Calculated properties

At the PBEsol level, Mo4RuAlN2 (space group P-6m2) shows an elastic constant C33 of 474.5 GPa, an elastic constant C44 of 112.8 GPa, a Poisson's ratio (Hill average) of 0.335, a longitudinal speed of sound in a polycrystal of 6.771 km/s, a transverse speed of sound in a polycrystal of 3.372 km/s and an elastic Debye temperature of 487.1 K.
At the HSE12 level, ordered MoIn0.5Ga0.5O4 (space group No. 44) shows a net moment of 0.2 μB per atom.
According to r2SCAN, chalcopyrite Ga0.5Al0.5P has an energy of formation of -0.6 eV per atom.
According to MN12-SX, Tl3VO4 (space group Imm2) (+1.5% uniaxial strain along [100]) has a computed smallest direct gap of 3.770 eV.
According to LDA, TiRuRhSn (space group No. 216) has an energy of formation of -0.6 eV per atom.
According to BEEF-vdW, PoTeSe4 (space group No. 10) (remark: without LO-TO splitting) has a top optical phonon of 199 cm⁻¹.
According to HSE06, ordered Rb0.5Na0.5Mg0.75Zn0.25As (space group No. 42) has a density of 3.399 g/cm³, a mean distance to the nearest neighbour of 2.863 Å, a lattice constant a of 8.785 Å, a lattice constant b of 8.854 Å, a lattice constant c of 16.45 Å and a mean distance from Mg to its 4 nearest neighbours of 2.689 Å.
According to PBEsol, ordered Mg0.25Cd0.5Zn0.25O (space group No. 38) has a hole mass (harmonic mean over directions) of 0.273 m_e, a shear modulus (Hill average) of 26.70 GPa, a Young's modulus (Hill average) of 74.43 GPa, a Poisson's ratio (Hill average) of 0.394 and a longitudinal speed of sound in a polycrystal of 5.180 km/s.
At the PBEsol level, YLiSTe (space group No. 166) shows an elastic Debye temperature of 245.3 K.
At the PET-MAD-S 1.6+D3(BJ) (machine-learned potential) level, GaBr2I (space group No. 2) (external pressure of 8 GPa) shows a lowest optical phonon at the zone centre (negative if imaginary) of 41.92 cm⁻¹.
At the r2SCAN level, CaZnP (space group No. 12) (under uniaxial strain of +2% in the [010] direction) shows a volume of 21 Å³ per atom.
At the r2SCAN level, LaRu2Si2N (space group No. 139) shows a density of states within about 0.4 eV of the Fermi level of 0.322 states/eV per atom.